Simulation summary

ZrNbTe4 [P-3m1], neutral Te-on-Nb antisite, 24-atom cell; rVV10; density of states N(E) averaged over approximately E$_F$ ± 0.4 eV: 0.568 states/eV per atom
PtPd2Ni5Si4 [Pm], As substituting for Si (next to 5 Ni, 2 Pd and 2 Pt), 1 in 8; vdW-DF-cx; density of states N(E) averaged over approximately E$_F$ ± 0.4 eV: 0.258 states/eV per atom
ZrNiCuSi$_2$ [I$\bar{4}$m2], Y$_{\mathrm{Zr}}$ center, sublattice concentration 1/5; HSEsol; density of states N(E) averaged over approximately E$_F$ ± 0.4 eV: 0.230 states/eV per atom
Hf$_4$Co$_7$Ge$_6$ [Im$\bar{3}$m]; HISS; density of states N(E) averaged over approximately E$_F$ ± 0.4 eV: 0.423 states/eV per atom
WC-type NbN, Zn$_{\mathrm{Nb}}$ center, dopant: Zn, 5.56%; r²SCAN; density of states N(E) averaged over approximately E$_F$ ± 0.4 eV: 0.216 states/eV per atom
HfTe3 [P21/m], Ta substituting for Hf, 1 in 8; r²SCAN+rVV10; density of states N(E) averaged over approximately E$_F$ ± 0.4 eV: 0.258 states/eV per atom
CaC2-type YC$_2$, Gd$_{\mathrm{Y}}$ center, sublattice concentration 1/8; BEEF-vdW; density of states N(E) averaged over approximately E$_F$ ± 0.4 eV: 0.312 states/eV per atom; spin polarization P close to the Fermi level: -13.32 %; total spin magnetic moment of the cell: 6.798 μB; largest on-site spin moment: 6.710 μB
CaMgCu [P31m], neutral Ca$_{\mathrm{i}}$ center, simulation box of 27 atoms; MS1; density of states N(E) averaged over approximately E$_F$ ± 0.4 eV: 0.563 states/eV per atom
TiCu$_2$Al$_3$ [Pm], neutral V$_{\mathrm{Cu}}$ center (9-fold site), simulation box of 24 atoms; DFT-LDA; density of states N(E) averaged over approximately E$_F$ ± 0.4 eV: 0.473 states/eV per atom
Hf$_5$NiSb$_3$ [P6$_3$/mcm]; HSE12s; density of states N(E) averaged over approximately E$_F$ ± 0.4 eV: 0.499 states/eV per atom
CaNi$_4$B [P6/mmm]; HISS; density of states N(E) averaged over approximately E$_F$ ± 0.4 eV: 0.347 states/eV per atom
TiMo$_5$PtAl [Pmm2], neutral V$_{\mathrm{Pt}}$ center, simulation box of 32 atoms; r²SCAN; density of states N(E) averaged over approximately E$_F$ ± 0.4 eV: 0.894 states/eV per atom